Calculated properties

formula  symmetry  method  remark  net magnetization [Bohr magnetons per atom]
LiLuGe  P63mc  r2SCAN  -  0.00
Li2ZnGeS4  I-4  r2SCAN  -  0.00
KAgSe  P-6m2, hexagonal  r2SCAN+rVV10  -  0.00
Pb3(CO3)2F2  Cm, monoclinic  r2SCAN+rVV10  -  0.00
Na2Si2O5  Ccc2  r2SCAN  -  0.00
Ba2FeUO6  Fm-3m, cubic  PBE  -  0.48
BaMnSi2O6  Pmn21, orthorhombic  r2SCAN+U  -  0.00
Mn3Ni2PdAs3  Imm2, orthorhombic  r2SCAN  -  1.35
V5B4S4  Pm, monoclinic  PBE  -  0.00
KHPOF5  P21, monoclinic  r2SCAN+rVV10  -  0.00
Cs2TcBr4Cl  P4/mmm, tetragonal  r2SCAN+rVV10  -  0.00
Ta5B6  Cmmm, orthorhombic  PBE  -  0.00
BaSr2Bi2  P-3m1, trigonal  PBE  -  0.00
SmAu2Ge2  P4/nmm, tetragonal  r2SCAN  4f moments left out  0.00
cubic perovskite RbSnBr3  Pm-3m  HSEsol  -  0.00
TbPtGe  Imm2, orthorhombic  PBE  4f moments left out  0.00